{"formula": "Ni", "sg": "Fm-3m", "case": "A step (close-packed, with a square microfacet) on the (111) surface, unreconstructed, one layer high, from the vicinal (223) surface with terraces 9.9 Å wide", "xc": "RPBE on rescaled PBEsol geometries", "remark": "the same calculation in r2SCAN+rVV10 missed its lab check", "step formation energy E_step per unit cell along the step [meV]": 359, "step formation energy β per unit length [meV/Å]": 142.9}